DFT results

Compound, Theory, Remark, Result
cubic Sc4C3 (100) on a cubic BaSe (100) substrate, r2SCAN+rVV10, -, work of separation 0.862 J/m²; shortest distance across 2.71 Å; interface dipole 0.586 eV
"orthorhombic RuP2 (001) on an orthorhombic Ta3N5 (001) substrate, fit 2", r2SCAN+rVV10, -, work of separation 2.26 J/m²; shortest distance across 1.74 Å; interface dipole 1.57 eV
Pnnm FeAs2(010) on I4/m CsAgO(110), r2SCAN+rVV10, -, work of separation 0.358 J/m²; shortest distance across 3.24 Å; interface dipole 2.02 eV
I41/amd Sn(100) on P63/mmc TiSe(10-10), r2SCAN+rVV10, -, work of separation 0.881 J/m²; shortest distance across 2.85 Å; contact potential 0.0616 eV
"I41/amd Sn(101) on I4/mcm Mo2B(101), fit 3", r2SCAN+rVV10, -, work of separation 2.95 J/m²; shortest distance across 2.44 Å; contact potential -0.00555 eV
orthorhombic BiF3 (010) on a cubic GaN (100) substrate, r2SCAN+rVV10, -, work of separation 2.85 J/m²; shortest distance across 1.89 Å; interface dipole -1.45 eV
hexagonal Zr (0001) on a C15 MgCu2 (111) substrate, r2SCAN+rVV10, -, work of separation 3.47 J/m²; shortest distance across 2.56 Å; contact potential -0.109 eV
tetragonal MgF2 (100) on a trigonal Te (10-10) substrate, r2SCAN+rVV10, -, work of separation 0.273 J/m²; shortest distance across 3.08 Å; interface dipole 0.630 eV
fcc Au (111) on a cubic Rb2Se (111) substrate, r2SCAN+rVV10, this method failed a lab check: work of separation, work of separation 0.458 J/m²
trigonal SrMg2As2 (0001) on a cubic MnS (100) substrate, r2SCAN+rVV10, -, work of separation 0.799 J/m²; shortest distance across 2.53 Å; interface dipole -0.434 eV
"Fm-3m Co2FeAl(111) on Fm-3m Pb(110), fit 4", r2SCAN+rVV10, -, work of separation 1.99 J/m²; shortest distance across 2.65 Å; contact potential 0.484 eV
fluorite-type NiSi2 (111) on an orthorhombic Fe3Al2Si4 (010) substrate, r2SCAN+rVV10, -, work of separation 2.82 J/m²; shortest distance across 2.29 Å; contact potential 0.621 eV